{"compound": "Ba7B4S13", "space_group": "C2/c", "system": "(001) surface, ending in half a plane of S over S, from the bulk band edges", "method": "hybrid DFT (HSE06)", "EA [eV]": 2.5}
{"compound": "Sr3AlHO4", "space_group": "I4/mcm", "system": "(100) surface, ending in Sr over 2 O, from the bulk band edges", "method": "DFT (r2SCAN)", "remark": "The ionisation energy lies outside the usual range, so it may be wrong; The electron affinity lies outside the usual range, so it may be wrong", "EA [eV]": -3.7}